DFT results

Sc2Ni3P4 [P-4m2], (103) surface, no spin | r2SCAN meta-GGA | surface formation energy: 1.19 J/m2
Tl2Cu2SnTe4 [Fmm2], (010) surface | r2SCAN meta-GGA | surface formation energy: 0.17 J/m2
ordered Mg0.5Zn0.5Se(122) surface [Pmn21] | r2SCAN+rVV10 | surface formation energy: 0.59 J/m2
MnFe6Si(100) surface [Cmmm] | r2SCAN meta-GGA | surface formation energy: 2.31 J/m2
NaIrIn5(001) surface [P4/mmm] | r2SCAN meta-GGA | surface formation energy: 0.53 J/m2
MnFeCo6 [Amm2], (122) surface | r2SCAN meta-GGA | surface formation energy: 2.43 J/m2
Bi3GeSe6(01-12) surface [R3] | r2SCAN+rVV10 | surface formation energy: 0.27 J/m2
V5GaC2(011) surface [Immm] | r2SCAN+rVV10 | surface formation energy: 2.90 J/m2
Zr2Fe3Si(11-22) surface [P63/mmc] | r2SCAN meta-GGA | surface formation energy: 2.32 J/m2
Ti7Al6(20-25) surface [R-3m] | r2SCAN meta-GGA | surface formation energy: 1.75 J/m2
Ti4ON(101) surface [Fdd2] | r2SCAN meta-GGA | surface formation energy: 2.28 J/m2
double perovskite Sr2YSbO6(11-1) surface | r2SCAN meta-GGA | surface formation energy: 1.24 J/m2